IrRbPoO6 (P312, #149), neutral interstitial polonium, vs. pure elements, 27 atoms/cell by PBEsol -> energy of formation 1.16 eV
Ca3Mg2Ag (P4/mmm), Zn substituting for Mg, 1 in 8 by r²SCAN -> substitutional energy -0.13 eV
D03 Fe3Ge, iron-site copper (next to 8 Fe), sublattice concentration 1/24 by r²SCAN -> density of states within about 0.4 eV of the Fermi energy 0.754 states/eV per atom, spin polarization ratio near the Fermi energy -51.15 %, total spin magnetic moment of the cell 55.57 μB, highest spin magnetic moment among all atomic sites 2.760 μB
Ti3Hf4C2N5 (R3m, #160) by PBEsol -> E_form -1.63 eV per atom
NiCo7B8 (Pm, #6), neutral oxygen at an interstitial site, vs. pure elements, 32 atoms/cell by r²SCAN -> energy of formation 4.00 eV
MnLi2I5 (Cm, #8), neutral lithium vacancy, simulation box of 32 atoms by PBEsol (remark: doubtful: the moment doesn't fit the electron count, so bands are partly filled on this k-mesh) -> total spin magnetic moment of the cell 15.25 μB, highest spin magnetic moment among all atomic sites 3.734 μB
WNb4Si3 (I4/mcm, #140) by PET-OMat-S (machine-learned potential) -> E_form -0.59 eV per atom
InLa4Te3(100) slab (I4/mmm, #139), 6.4 Å thick by r²SCAN+SOC (remark: doubtful: it includes the strain energy of another functional's geometry) -> surface energy 0.53 J/m^2
ZnBaO2(110) slab (Pna2_1, #33), 9.6 Å thick by HSE12 -> electron affinity 0.88 eV
AlAu (I4/mcm, #140) by HSE06 -> computed bandgap energy 0.00 eV [expt.: AlAu (monoclinic B31, P21/m): band gap 0 eV (metallic, no gap)]
ordered Hg0.4Zn0.6Se0.8Te0.2 (Imm2, #44) by Stillinger-Weber (force field) -> polycrystalline shear modulus in the Voigt-Reuss-Hill approximation 22.87 GPa, polycrystalline Young's modulus (Hill) 60.94 GPa, Poisson's ratio (Hill) 0.332, longitudinal acoustic velocity (polycrystalline average) 3.690 km/s, speed of sound (shear waves, polycrystal) 1.849 km/s, Debye temperature from elastic constants 208.9 K
CdHgSSe (P3m1), (11-20) surface, 10.6 Å film by PBEsol -> electron affinity 4.63 eV
L12 InPt3(111) slab (Pm-3m, #221), 6.9 Å thick by r²SCAN+D3(BJ)+SOC -> electron work function 4.98 eV
SrSb2(010) slab (P2_1/m, #11), 8.7 Å thick by HSE06 (remark: doubtful: it includes the strain energy of another functional's geometry) -> surface energy 0.49 J/m^2
Zn6MgO7 (Imm2, #44), neutral interstitial oxygen, simulation box of 28 atoms by PBEsol -> computed width of the largest electronic gap close to EF 1.064 eV, computed E_LUMO − E_HOMO 1.064 eV
TiCoInS3 (P2_1/m, #11), neutral interstitial sulfur, simulation box of 36 atoms by r²SCAN -> maximum host-atom displacement Δr_max 0.170 Å
AgLiCs2Br4 (P4mm, #99) by PBEsol -> strong optical absorption onset E_onset at 10 μm⁻¹ 3.924 eV, optical reflectivity at a wavelength of 589 nm 11.06 %, 589 nm refractive index 1.996, extinction coefficient at 589 nm 0.000, 193 nm refractive index 2.444, extinction coefficient at 193 nm 1.077
Ni2HfAs2(11-20) slab (P-3m1, #164), 5.9 Å thick by vdW-DF-C09 -> computed bandgap energy 0.00 eV
SnGa2Y3Ge (Cm, #8) by HSE06 -> E_form -0.81 eV per atom
RhSi3As2 (P1, #1), rhodium-site palladium (site 2 of 2), sublattice concentration 1/6 by r²SCAN+rVV10 (remark: doubtful: it includes the strain energy of another functional's geometry) -> substitutional energy 1.08 eV
TiNb5Rh4Cu4Al2 (Fmm2) by mBEEF (remark: doubtful: it includes the strain energy of another functional's geometry) -> E_form -0.31 eV per atom
InSnAgSe3 (Cmcm, #63) by HSE06 -> E_form -0.42 eV per atom
In2AuPd9 (P4/mmm, #123) by r²SCAN -> density of states within about 0.4 eV of the Fermi energy 0.788 states/eV per atom
beta-GaN by HSE06 -> computed bandgap energy 3.04 eV [expt.: band gap 3.27 eV (sphalerite)]
BaSb2B2O7 (R32, #155), antimony-site germanium, sublattice concentration 1/8 by PBEsol -> substitutional energy 0.52 eV
AlIr3V2 (P4/mmm, #123) by HSEsol+SOC -> computed bandgap energy 0.00 eV
Y2Pd2Al (P4/mbm), (101) surface, 11.7 Å film by r²SCAN+SOC -> electron work function 3.16 eV
In2Al3LiS4Se4 (P-4, #81) by PET-OMAD-S (machine-learned potential) -> E_form -0.83 eV per atom
In2PtHf6 (P-62m, #189), neutral hafnium vacancy (14-fold site), vs. pure elements, 27 atoms/cell by SevenNet-0 (machine-learned potential) -> energy of formation 2.11 eV
AlMn (Pm-3m, #221), manganese-site iridium, sublattice concentration 1/16 by r²SCAN -> density of states within about 0.4 eV of the Fermi energy 0.597 states/eV per atom, spin polarization ratio near the Fermi energy -19.32 %, total spin magnetic moment of the cell 42.95 μB, highest spin magnetic moment among all atomic sites 3.016 μB
HfCrFeAl (F-43m) by mBEEF (remark: doubtful) -> effective mass of electrons 1.60 m0
Cs3ReO5 (Cmcm) by HSE06 -> computed width of the largest electronic gap close to EF 4.193 eV, computed E_LUMO − E_HOMO 4.193 eV